* RhH(PF3)4 on PF3/Rh(111) at a precoverage of 1.9 PF3/nm², 1.57 nm² cell: r2SCAN+rVV10//rev-vdW-DF2 (remark: the same calculation in rev-vdW-DF2 missed its lab check on clean surfaces; the slab's lower magnetic state isn't used; it binds differently on the clean surface) adsorption energy difference from the bare surface (positive if weaker) -0.80 eV